amorphous In-Zn oxide (In:Zn = 5:1), O atom (bonded to 4 In; 2.46 Å from the defect) at interstitial H (charge -1; as H on metal; nearest metals In at 1.8 Å, In at 2.3 Å, In at 2.5 Å, In at 3.1 Å and In at 3.1 Å); r2SCAN (remark: such values missed their lab check; a learned potential made the glass; usually not the lowest form at this charge; includes a lasting rearrangement of the glass); ¹⁷O quadrupole coupling constant (C_Q): 4.00 MHz; η (EFG): 0.41
hydroxylated monoclinic ZrO2(-111), with 4.5 bridging OH per nm², N atom (in C4H11N2Zr; bonded to 2 C and Zr, and to Zr of the surface) of the adsorbed product of the step O-Zr(NMe2)3* → O-Zr(NMe2)(NMeCH2)* + HNMe2 (earlier: Zr(NMe2)4 binds at O-H and loses NMe2 as HNMe2), coverage 0.75 per nm²; r2SCAN ΔSCF on r2SCAN+rVV10 geometries (remark: not checked against measurements; the product may have lower forms); core-level shift (CLS) of N 1s relative to N with 2 C and one Zr as bonded neighbours in the isolated Zr(NMe2)4 molecule: -0.23 eV; initial-state N 1s binding-energy shift vs. N bound to 2 C and Zr in Zr(NMe2)4(g): 0.79 eV; final-state (screening) part of the N 1s shift relative to N bonded to 2 C and Zr in gaseous Zr(NMe2)4: -1.02 eV
a-Al₂O₃/a-In₃GaZn₂O₈ stack, O atom (bonded to 3 Al at 1.79 to 1.82 Å; 2.4 Å from the defect's centre; 5.0 Å into the amorphous Al2O3 from the interface) at an O vacancy (charge +2; 4.2 Å into the amorphous Al2O3 from the interface) in a stack; r2SCAN ΔSCF on HSE06 geometries (remark: atoms' shifts narrowly missed their lab check; one small model of the interface; includes a wider rearrangement of the stack; an unsure alignment); O 1s chemical shift from the average binding energy in the bulk-like region of the amorphous Al₂O₃ in the absence of the defect: 1.04 eV
carborundum (No. 186), substitutional Si on the C site at the Si core of the 90° Shockley partial on the basal plane, 4H polytype, Burgers vector 1/3⟨1-100⟩, line along ⟨11-20⟩, glide plane (0001), core structure: glide set, with the single-period reconstruction, one defect per 12.3 Å of line; r2SCAN (remark: this method missed its lab check in Si); segregation energy to the dislocation for charge state 0, sign chosen so that positive means attraction: 2.39 eV; segregation energy to the dislocation for charge state +1, sign chosen so that positive means attraction: 3.10 eV
amorphous In₂O₃, In atom (neighbours O at 2.07, 2.09, 2.17, 2.18 and 2.30 Å; nearest metal In at 3.14 Å; 5.12 Å from the defect) at an O vacancy with one H 3.3 Å away (charge 0; as H on metal; the missing O was bonded to 3 In; the metals nearest to the vacant site are In at 1.6 Å, In at 2.1 Å, In at 2.4 Å, In at 3.1 Å and In at 3.8 Å); r2SCAN (remark: not checked against measurements; a learned potential made the glass; this method's Ga and In couplings were 30 to 70% too small in two measured radicals; the isotropic part lacks core polarization; this form is never the stable one in HSE06); isotropic ¹¹⁵In HFCC: 117 MHz; principal value of A(¹¹⁵In) with the smallest magnitude: 114 MHz; middle eigenvalue of the In-115 hyperfine matrix (ordered by magnitude): 115 MHz; ¹¹⁵In hyperfine interaction along the principal axis of strongest coupling: 123 MHz
Al(CH3)3 adsorbed on Mo(110) precovered with 6.2 O per nm², 1.12 nm² cell; rev-vdW-DF2 (remark: this method missed its lab check on clean surfaces; an adsorbed state may be short-lived); adsorption energy (negative values indicate binding): -1.37 eV; shift in adsorption energy vs. the clean surface (positive if weaker): 0.49 eV
Ta segregated to the coincidence interface between Cu(001) and TiN(001), area per solute 0.83 nm², supercell with 13:9 surface cells, rotation angle 33.7°, in-plane strains in TiN of 1.5% and 1.5%; r2SCAN (remark: not checked against measurements; an idealized interface, with no sites tried inside the TiN); segregation energy at the preferred site with respect to the substitutional position in bulk Cu (negative = exothermic): -1.45 eV
the reaction cyclo[C(CH2CH3)CH2CH2CH2CH2]* → cyclo[C(CH2CH3)CH2CH2CH2CH]* + H* on Al-terminated Ni2Al3(10-11); RPBE//rev-vdW-DF2 (remark: not checked against measurements); ΔE of reaction with adsorbates at infinite separation: -0.24 eV
Si₂Cl₆* → SiCl₂SiCl₃* + Cl* on the Ni-terminated δ-Ni₂Si(100) surface (b < a < c setting) with 13.4 Si/nm² preadsorbed, in-plane cell area 1.05 nm²; rev-vdW-DF2 (remark: the saddle is mainly another motion than the bond's breaking); Si-Cl bond length in the transition state (breaking bond): 2.19 Å; absolute value of the transition-state imaginary frequency, frozen slab: 29 cm^-1; Bader charge on the adsorbate in the transition state (net): -0.38 e; ΔE_ZPE‡ for the forward reaction: -0.02 eV
amorphous In-Ga oxide (In:Ga = 1:5), O atom (bonded to 3 Ga; 3.08 Å from the defect) at an O vacancy (charge 0; the missing O was bonded to 1 In and 2 Ga; nearest metals In at 1.4 Å, Ga at 1.5 Å, Ga at 2.5 Å, In at 3.4 Å and Ga at 3.6 Å); LAK on r2SCAN geometries (remark: such values missed their lab check; a learned potential made the glass); ¹⁷O quadrupole coupling constant (C_Q): 5.65 MHz
monoclinic La:HfO₂ (space group P21/c) with 12.5% La on the cation sublattice, 3.12% compensating vacancies on the O sublattice and sequential dopant filling of adjacent cation layers perpendicular to the polar phase's c axis, relaxed lattice, Hf₂₈La₄O₆₂ simulation cell; LDA (remark: not checked against measurements); mean optical dielectric constant: 4.94
the gas-phase abstraction CoH(PF3)4 + Cl → Co(PF3)4 + HCl; ωB97X-D3(BJ) (ωB97X-V for some structures); entropy of activation at 298 K and 1 bar (doublet pathway, from separated reactants): -91.5 J/(mol K); ΔZPVE from the separated reactants to the doublet TS: -7.8 kJ/mol
orthorhombic antipolar HfO₂ (space group No. 61, Pbca) containing strontium on 6.25% and tantalum on 12.5% of its cation sites, fully relaxed, single Hf₂₆Ta₄Sr₂O₆₄ SQS; r2SCAN+rVV10; effective coordination number of Ta: 6.5; average first-shell bond length of Ta: 2.043 Å; effective coordination number of Hf: 6.7; average first-shell bond length of Hf: 2.133 Å; effective coordination number of Sr: 6.8; average first-shell bond length of Sr: 2.384 Å
A-type lanthanum(III) oxide, Al_La–N_O pair, charge -1, at a 4-fold site of O, C1 but nearly Cs symmetry, local vibrational mode: the 3rd highest of 4; r2SCAN (remark: its lab check passed, but had no case like this); harmonic frequency: 629 cm^-1; ¹⁸O-labelled mode wavenumber in the harmonic approximation (label replacing one ¹⁶O at 1.82 Å from the Al of the defect): 612 cm^-1
bare anatase TiO2(001), etch step *Ti + *OH + HCl(g) → *Ti-Cl + H2O(g) (HCl turning OH into H2O; once the site has reacted with 1 HCl), 1.28 nm² cell; HSE06-D3(BJ)//r2SCAN+rVV10 (remark: not checked against measurements; a higher saddle may lie on the way; a lower path may exist; a spin crossing wasn't calculated; the path doesn't form the gaseous product; the saddle covers only a later part of the step; the surface is metastable, as it has a lower form); forward activation barrier starting from the adsorbed reactant: 0.12 eV; ΔETS (relative to the separated reactants): -0.30 eV
CH₃CH(CH₃)OH(ads) → CH₃CH(CH₂)OH(ads) + H(ads) on chd-precovered (1.9 nm⁻²) Ru(0001), 1.59 nm² cell, chd: 1,3-cyclohexadiene; harmonic transition-state theory on rev-vdW-DF2 (remark: this method missed its lab check on clean surfaces' barriers; any barrier to entering the layer is left out; may be too fast, as any rise to the separated fragments isn't counted); log10 of the reactive sticking coefficient at 300 °C, neglecting site blocking by the layer: -3.7
Cl on O's site in amorphous Ga2O3, at an O site originally bonded to Ga at 1.83 Å, Ga at 1.91 Å, Ga at 1.92 Å; HSE06 (remark: a learned potential made the glass; not checked against measurements; one site in one model; may include the glass's own relaxation); Fermi level, counted upwards from the conduction band minimum, at which the ion takes two electrons and parts into a neutral O vacancy and a distant ion (charge +1): -0.26 eV
P_Si near the interface of SiO₂ with the polar (0001) and (000-1) faces of 4H-SiC, 1.4 Å into the 4H-SiC from interface 2, the C face, (000-1), of 4H-SiC against SiO2, at a site bonded to 4 C, Fermi level at the VBM of 4H-SiC, against black P and Si; HSE06 (remark: one site in one model; not checked against measurements); E_f (q = +1): -0.83 eV; E_f (q = -1): 7.03 eV
an O vacancy near the interface of amorphous Al2O3 on amorphous SiO2, 6.1 Å into the amorphous SiO2 from interface 1, total charge 0, reaction: among the atoms of Si-Si + a free H atom, a step that forms Si-H; HSE06 (remark: one path at one site in one model; a more direct path may be much lower; not checked against measurements); energy of the transition state relative to the neutral site alone and a free H atom: 0.08 eV
beta-trisilicon tetranitride (No. 176), Tc_Si center, net magnetization 1 μB (q = +2), 2 μB (q = +1); r2SCAN (remark: one charge would lose its carrier to a band; such barriers missed their lab check, and real ones can be far lower); classical hole capture barrier at charge +1 from the configuration coordinate diagram: 0.23 eV
SiO₂(101) (α-cristobalite, 4.9 single silanols/nm²), reaction Al-O-H* + GaMe3 → Al-O-GaMe2* + CH4 (next cycle's ligand exchange; following O-H* + AlMe3 → O-AlMe2* + CH4 and then O-AlMe2* + H2O → O-AlMe(OH)* + CH4 and then O-AlMe(OH)* + H2O → O-Al(OH)2* + CH4; the grafted Al is bonded to one O and one OH of the surface), in-plane supercell area of 1.63 nm²; r2SCAN+rVV10 (remark: the reference surface relaxed to a lower form; the starting fragment isn't quite the equation's); position of the slab's highest filled level on the vacuum scale following the reaction and release of any volatile product: -6.75 eV; E_LUMO − E_vac of the slab after reaction, with any gaseous byproduct removed: -1.17 eV; reaction-induced change in the cell's outward surface dipole, with any gaseous byproduct removed, relative to the surface before the step: 0.13 e Å
Ti migration along the Σ5 (210)[001] symmetric tilt grain boundary in fcc Ir; PBEsol (remark: the same calculation in r2SCAN missed its lab check); Ea along [001], with any defect formation energy included: 3.11 eV; Ea along [12̄0], with any defect formation energy included: 3.30 eV; change in diffusion activation energy from bulk to boundary (direction of lowest activation energy): -1.68 eV; activation energy of the triple product sδD_gb minus that of bulk diffusion (easiest direction): -1.80 eV
earliest intermediate in H₃O⁺-mediated aqueous hydrolysis of the Si-N linkage of the silicon nitride cluster model Si(NH₂)₃-NH₂, 2 further explicit waters, etchant at 1 mol/L, associative path; at this point: adduct; B3LYP-D4/C-PCM; Si–N_LG distance (LG: leaving group): 1.721 Å; d(Si–O) of the new bond: 1.944 Å; angle θ between the newly formed bond and the bond to the leaving group (LG): 90 degrees
aqueous cleavage of the Ge-Si bond of Ge(OH)-Si at a corner of a ten-atom cage cut from silicon and capped with H, as on a (111) face, with Si elsewhere (a cluster model of SiGe) by F⁻, 3 additional explicit waters, etchant concentration 1 mol/L, associative mechanism, alternative to the lowest-energy path located; ωB97M-V/SMD//B3LYP-D4 (remark: this method missed its lab check; ωB97M-V's barriers for Ge and SiGe are far above those from measured etch rates); overall free-energy barrier ΔG‡ (25 °C, largest climb from the reactants or any earlier minimum): 152.5 kJ/mol